Computed values

With GGA-PBEsol, we obtain for Ti5Co4Al (space group P4/mmm) (remark: doubtful) a spin polarisation near the Fermi level of 10.69 %.
Calculations on a neutral Sr vacancy in Fe3Sr4LiO12 (space group Im-3m) (40-site supercell) with HSE06 hybrid DFT (remark: doubtful) yield a spin polarisation near the Fermi level of -66.50 %.
Calculations on Fe5Co4Ge (space group C2/m) with GGA-PBEsol yield a spin polarisation near the Fermi level of -35.92 % and a largest spin moment on one atom of 2.759 μB.
With r2SCAN meta-GGA, we obtain for substitutional Cr on the W site in Zn6W (space group Fm-3m) (1 of 4 replaced) a spin polarisation near the Fermi level of -45.95 % and a largest spin moment on one atom of 2.733 μB.
With GGA-PBEsol, we obtain for VZrHfSe6 (space group R3) a spin polarisation near the Fermi level of 68.63 % and a largest spin moment on one atom of 1.215 μB.
With r2SCAN meta-GGA, we obtain for a (0001) slab of Co (cobalt) (space group R-3m) (14.7 Å slab) (remark: doubtful) a spin polarisation near the Fermi level of -63.46 %.
Calculations on a neutral Co antisite on the Hf site in Co5Hf (space group F-43m) (24-site supercell) with HSE06 hybrid DFT (remark: doubtful: the run may have ended in a false, metastable or unconverged electronic or spin state) yield a spin polarisation near the Fermi level of -18.94 %, a net spin moment of the cell of 38.08 μB and a largest spin moment on one atom of 2.263 μB.
Calculations on a (1 1 0) slab of NiPdCo3Fe5 (space group P4mm) (7.6 Å slab) with HISS (remark: doubtful) yield a spin polarisation near the Fermi level of -2.17 %.